Computed values

## the gas-phase dissociation Sb(tBu)Cl2⁻ → Sb(tBu)Cl⁻ + Cl
ωB97M-V//ωB97X-D3(BJ) results
remark: not checked against measurements
ΔE of dissociation at 0 K: 3.43 eV

## the gas-phase dissociation WCl5(py)⁺ → WCl4(py)⁺ + Cl, py: pyridine
ωB97M-V//ωB97X-D3(BJ) results
remark: not checked against measurements; far from the other functionals
ΔE of dissociation at 0 K: 2.00 eV

## gas-phase dissociation MgCp(SiH3)⁺ → MgCp⁺ + SiH3
ωB97M-V//ωB97X-D3(BJ) results
remark: not checked against measurements
ΔE of dissociation at 0 K: 0.88 eV

## gas-phase dissociation NbCl5(py)⁺ → NbCl5⁺ + pyridine, py: pyridine
ωB97M-V//ωB97X-D3(BJ) results
remark: not checked against measurements
ΔE of dissociation at 0 K: 1.95 eV

## the gas-phase dissociation Hf(SiH3)(NMe2)3⁻ → Hf(NMe2)3 + SiH3⁻
ωB97M-V//ωB97X-D3(BJ) results
remark: not checked against measurements; the ion is at best metastable; a dipole-bound anion wouldn't show in this basis
ΔE of dissociation at 0 K: 1.54 eV

## gas-phase dissociation YEt2(OH)⁻ (rearranged) → YEt2 + OH⁻
ωB97M-V//ωB97X-D3(BJ) results
remark: not checked against measurements
ΔE of dissociation at 0 K: 4.22 eV

## the gas-phase dissociation LaPhCl2⁻ (rearranged) → LaPhCl + Cl⁻
ωB97M-V//ωB97X-D3(BJ) results
remark: not checked against measurements
ΔE of dissociation at 0 K: 2.90 eV

## gas-phase dissociation Nb(SiMe3)Cl4⁺ (rearranged) → NbCl4 + SiMe3⁺
ωB97M-V//ωB97X-D3(BJ) results
remark: not checked against measurements
ΔE of dissociation at 0 K: 1.06 eV

## gas-phase dissociation NiMe2(tmeda)⁻ (in loosely held pieces) → NiMe(tmeda) + CH3⁻, tmeda: tetramethylethylenediamine
ωB97M-V//ωB97X-D3(BJ) results
remark: not checked against measurements
ΔE of dissociation at 0 K: 2.05 eV

## gas-phase dissociation Sc(iPr)Cl2⁺ (rearranged) → ScCl2⁺ + iPr
ωB97M-V//ωB97X-D3(BJ) results
remark: not checked against measurements
ΔE of dissociation at 0 K: 1.82 eV

## the gas-phase dissociation MoCl3(NCMe)⁻ (rearranged) → MoCl2(NCMe)⁻ + Cl, NCMe: acetonitrile
ωB97M-V//ωB97X-D3(BJ) results
remark: not checked against measurements; the ion may have a lower form; a ground state's spin is unsure
ΔE of dissociation at 0 K: 3.82 eV

## the gas-phase dissociation Sc(NH2)(OEt)2⁺ → Sc(NH2)(OEt) + OEt⁺ (rearranged)
ωB97M-V//ωB97X-D3(BJ) results
remark: not checked against measurements
ΔE of dissociation at 0 K: 3.03 eV